First-principles data

Formula, Symmetry, Case, Functional, Result
cubic Cs2AgBiBr6, -, external pressure of 1.5 GPa, GGA-PBEsol, volume 33.3 Å³ per atom
Ti2MoGe2, P4/mbm, -, r2SCAN+D3(BJ)-ATM, density of states within about 0.2 eV of the Fermi level 0.353 states/eV per atom
Co2Cu4AgMg, Pmm2, -, GGA-PBEsol, net magnetic moment 0.33 μB per atom
HgO, P3221, -, r2SCAN+D3(BJ), mean electron effective mass 2.16 electron masses